First-principles data

With GGA-PBEsol, we obtain for TaCo2Cu [P4/mmm] a C13 of 204.4 GPa, a C33 of 350.9 GPa, a C44 of 154.2 GPa, an unscreened plasma energy averaged over polarisation directions of 2.789 eV, an intraband plasma energy for polarisation parallel to the basal plane of 2.885 eV and a Drude plasma energy ħω_p along the c axis of 2.587 eV.
Calculations on RbGeP [R3m] with GGA-PBEsol yield a C13 of 15.74 GPa, a C33 of 75.52 GPa, a C44 of 22.67 GPa, a ν (Hill average) of 0.224, a speed of sound (longitudinal, polycrystalline) of 4.258 km/s and an aggregate shear-wave velocity V_S of 2.540 km/s.
Calculations on AlNbO4 (aluminum niobate) [I4_1md] with AM05 yield a C13 of 146.2 GPa, a C33 of 437.5 GPa, a C44 of 98.12 GPa, a ν (Hill average) of 0.293, a speed of sound (longitudinal, polycrystalline) of 8.468 km/s and an aggregate shear-wave velocity V_S of 4.586 km/s.
With GGA-PBEsol, we obtain for Al5P2Sb3 [I-4m2] a C13 of 48.48 GPa, a C33 of 93.78 GPa, a C44 of 42.33 GPa, a ν (Hill average) of 0.276, a H_V (empirical estimate) of 5.114 GPa and a speed of sound (longitudinal, polycrystalline) of 5.454 km/s.
Calculations on AsSeCl [P3m1] with DFT-LDA yield a C13 of 16.67 GPa, a C33 of 38.77 GPa, a C44 of 14.32 GPa and a ν (Hill average) of 0.250.
Calculations on KRb2TeF [P4/mmm] with GGA-PBEsol yield a C13 of 11.44 GPa, a C33 of 39.23 GPa, a C44 of 13.51 GPa, a ν (Hill average) of 0.238, a speed of sound (longitudinal, polycrystalline) of 3.207 km/s and an aggregate shear-wave velocity V_S of 1.879 km/s.
Calculations on Ti3Rh2CoAl3 [P-62m] with GGA-PBEsol yield a C13 of 134.7 GPa, a C33 of 173.2 GPa, a C44 of 80.69 GPa, a largest atomic spin magnetic moment of 0.358 Bohr magnetons, a ν (Hill average) of 0.340 and a speed of sound (longitudinal, polycrystalline) of 6.222 km/s.
Calculations on Ta2AlC [R3m] with GGA-PBEsol yield a C13 of 131.1 GPa, a C33 of 346.2 GPa, a C44 of 153.5 GPa, an unscreened plasma energy averaged over polarisation directions of 5.026 eV, an intraband plasma energy for polarisation parallel to the basal plane of 5.917 eV and a Drude plasma energy ħω_p along the c axis of 2.398 eV.